| Formula | Space group | Case | experimental value | Theory | Remark | Result |
|---|---|---|---|---|---|---|
| Mn3PdAs | P-4m2 | - | - | r2SCAN | - | DOS near E_F (about ±0.4 eV) 0.371 states/eV per atom; maximum zone-centre phonon frequency ω_max of the modelled cell 292.3 cm⁻¹; largest local magnetic moment (spin contribution) 4.225 Bohr magnetons |
| wurtzite BeO | - | biaxially strained by +0.75% in the (11-20) plane | unstrained BeO (hexagonal, P63mc): refractive index 1.72 (at 589 nm); unstrained BeO (wurtzite, P63mc): exciton binding energy 175 meV | HSE06+BSE | - | exciton binding energy (lowest direct state) 0.651 eV; E_opt (first bright exciton) 8.740 eV; refractive index at 589 nm including excitonic effects 1.794 |
| Ge2SSe3 | No. 8 | - | - | r2SCANh | - | calculated E_gap 2.04 eV |
| Pt5Au | P4/mmm | - | - | OFR2 | - | DOS near E_F (about ±0.2 eV) 1.433 states/eV per atom |
| CuPtTi4 | No. 123 | - | - | PBEsol | without LO-TO splitting | maximum zone-center phonon frequency (no LO-TO splitting) 315 cm⁻¹ |
| Nb2HfC2 | No. 71 | - | - | PBEsol | - | θ_D from the mean sound velocity 527.3 K |
| IrAlLi2O4 | No. 10 | biaxially strained by +1% in the (100) plane | - | PBEsol | without LO-TO splitting | maximum zone-center phonon frequency (no LO-TO splitting) 598 cm⁻¹ |
| Ga2AgLa | No. 166 | - | - | PET-OMAD-S (machine-learned potential) | - | wavenumber of the lowest-lying optical phonon at the Brillouin zone centre (negative if imaginary) 86.05 cm⁻¹ |
| NaCsPH | No. 156 | - | - | PBEsol on HSE06 bands with spin–orbit coupling | - | mean mobility of electrons over crystal directions at room temperature 61.54 cm² V⁻¹ s⁻¹; μ_n (⊥ c, T = 300 K) 73.07 cm² V⁻¹ s⁻¹; electron mobility μ_e in the c direction at room temperature 38.48 cm² V⁻¹ s⁻¹ |
| Nb2TiSi6 | No. 21 | - | - | r2SCAN | - | calculated E_gap 0.00 eV |
| KMg4P3 | R-3m | - | - | PET-MAD-S 1.6 (machine-learned potential) | - | stiffness matrix element C44 26.98 GPa; ν_H 0.208; v_L (polycrystal) 6.085 km/s; transverse elastic wave velocity in the polycrystal 3.696 km/s; θ_D from the mean sound velocity 426.1 K |
| InRh2Fe | No. 123 | at 6 GPa | - | r2SCAN | - | length of lattice vector a 3.060 Å; c-axis lattice parameter 6.195 Å; volumetric mass density 10.78 g cm⁻³; mean nearest-neighbour distance 2.625 Å; smallest first-neighbour distance of indium 2.740 Å; d_max from In to its first coordination shell 3.098 Å |